According to r2SCAN with HSE06's shift, a-(Ta₂O₅)₀.₈₈₇(HfO₂)₀.₁₁₃ (remark: a learned potential made the glass) has a theoretical Tauc gap of 4.668 eV and a refractive index at 633 nm of 2.106.